| Crystal | Case | Functional | Remark | Longitudinal wave velocity along the c axis at constant electric displacement [km s⁻¹] |
|---|---|---|---|---|
| Ca/O co-substituted wurtzite Al0.75Sc0.25N (4.17% of cation sites Ca, 4.17% of anion sites O) | stress-free, one quasi-random Al34Sc12Ca2N46O2 cell | r2SCAN+rVV10 | - | 9.15 |
| wurtzite Al0.67Sc0.33N with Zn on 4.17% of the cation sites and Hf on 4.17% of the cation sites | stress-free, one quasi-random Al28Sc16Hf2Zn2N48 cell | DFT-r2SCAN | - | 8.06 |
| AlN (wurtzite), Ga content 16.7% and Y content 16.7% of cation sites | stress-free, one quasi-random Al32Ga8Y8N48 cell | DFT-HSE06 | - | 8.74 |
| wurtzite AlN doped with 8.33% Lu on the cation sites | (0001) film at -2% biaxial strain, one quasi-random Al44Lu4N48 cell | r2SCAN+rVV10 | not checked against measurements | 9.77 |
| w-AlN | stress-free | r2SCAN+rVV10 | - | 11.21 |
| wurtzite AlN with Ca on 12.5% of the cation sites and Si on 12.5% of the cation sites | stress-free, one quasi-random Al36Ca6Si6N48 cell | DFT-PBEsol | - | 9.92 |
| wurtzite GaN doped with 16.7% Sc on the cation sites | (0001) film at +1% biaxial strain, one quasi-random Ga40Sc8N48 cell | r2SCAN+rVV10 | not checked against measurements | 7.45 |
| wurtzite Al0.67Sc0.33N doped with Mg on 18.8% of cation sites and charge-compensated by vacancies on 6.25% of the N sites | stress-free, one quasi-random Al23Sc16Mg9N45 cell | r2SCAN+rVV10 | - | 7.52 |
| wurtzite ZnO doped with 8.33% Be on the cation sites | stress-free, one quasi-random Zn44Be4O48 cell | r2SCAN+rVV10 | not checked against measurements | 6.69 |
| wurtzite AlN doped with 16.7% Sb on the cation sites | stress-free, one quasi-random Al40Sb8N48 cell | r2SCAN+rVV10 | - | 8.95 |
| wurtzite ZnO doped with 16.7% Mg on the cation sites | (0001) film at -3% biaxial strain, one quasi-random Zn40Mg8O48 cell | r2SCAN+rVV10 | not checked against measurements | 7.33 |
| wurtzite GaN doped with 8.33% B on the cation sites | (0001) film at -2% biaxial strain, one quasi-random Ga44B4N48 cell | DFT (LDA) | not checked against measurements | 8.55 |